DFT results

amorphous SiO2 with a Ta3Pb overlayer | r2SCAN with HSE06 band edges (remark: a learned potential made the glass; doubtful) | hole barrier 4.876 eV
monolayer ZrNCl/Al (100) | r2SCAN+rVV10 | unrelaxed work of separation 0.248 J/m² | spacing 3.561 Å | work function of the contact 4.385 eV | change of vacuum level on adding the sheet 0.380 eV
CaZrO3 (100) deposited on monolayer WS2 | r2SCAN+rVV10 (remark: an idealized interface; this method failed its lab check) | inverse interface capacitance with relaxed ions 6.5 m²/F | added equivalent oxide thickness with relaxed ions 2.2 Å
F-43m NiMnSb(100) on Cmcm ZrSi2(010) | r2SCAN+rVV10 | work of separation 3.89 J/m² | shortest distance across 2.19 Å | contact potential -1.58 eV
Si (111) contacted by TaSi2, with segregated Pd | r2SCAN meta-GGA | interface energy 1.40 J/m²
InP–In0.625Al0.3125Ga0.0625As0.75P0.25 heterointerface (substrate: InP(001)) | HSE06 with spin–orbit coupling | electron barrier from the first layer into the second 0.068 eV | hole barrier from the first layer into the second -0.212 eV | theoretical first layer's gap 1.384 eV | theoretical second layer's gap 1.240 eV
I-42d CuInTe2(110) on F-43m GaSb(110) | r2SCAN+rVV10 with HSE06 band edges (remark: this method missed its lab check) | conduction offset (film less substrate) -0.17 eV
CuGaSe2 (110) on a cubic ZnS (110) substrate | r2SCAN+rVV10 (remark: this method missed its lab check) | conduction offset (film less substrate) -0.72 eV
ZnSe (110) on a Ca3PN (110) substrate | r2SCAN+rVV10 with HSE06 band edges | valence offset (film less substrate) -1.91 eV | conduction offset (film less substrate) -1.18 eV
In on H-terminated diamond(001) | r2SCAN meta-GGA | interface energy 0.53 J/m²
P63mc ZnO(10-10) on P42/mnm SnO2(110) | r2SCAN+rVV10 with HSE06 band edges | valence offset (film less substrate) 0.75 eV | conduction offset (film less substrate) 0.42 eV [experiment: the interface of ZnO with SnO2: valence band offset 0 eV (in size)]
TiAl3 (112) deposited on RbLuSe2 (10-14) | r2SCAN+rVV10 | shortest distance across 2.72 Å | interface dipole 1.21 eV
amorphous Zr0.9Al0.1O1.67N0.19 on GaN | dielectric-dependent PBE0 (remark: a learned potential made the glass) | theoretical insulator gap 4.819 eV
F-43m AlSb(110) on P3121 GeO2(10-11) | r2SCAN+rVV10 | shortest distance across 1.74 Å
Te-doped TiSi(010)/Si(110) interface (Te on Si site), areal density 1.59 × 10¹⁴ cm⁻² | HSE06 hybrid DFT (remark: an idealized interface; the same calculation in r2SCAN failed its lab check) | shift of the electron barrier (doped less clean) -0.14 eV
Fd-3m LaNi2(110) on F-43m AlAs(110) | r2SCAN+rVV10 | shortest distance across 2.30 Å | interface dipole -1.99 eV